Computed values

monoclinic ZrO2 (P21/c), Ir on Zr's site, charge +3, spin 2, about C1 symmetry, nucleus: Ir with 6 O at 1.86 to 2.00 Å, part of the defect and with the most spin | DFT-HSE06 (remark: transition-metal guests' couplings missed their lab check; much of the isotropic part may be the PAW potential's error; the PAW potential made test molecules' isotropic parts too large; the orbital term is left out, and may be large; the isotropic part lacks core polarization; in a test radical the isotropic part was over 25% off the all-electron value) | ¹⁹³Ir isotropic hyperfine coupling constant A_iso: -55.7 MHz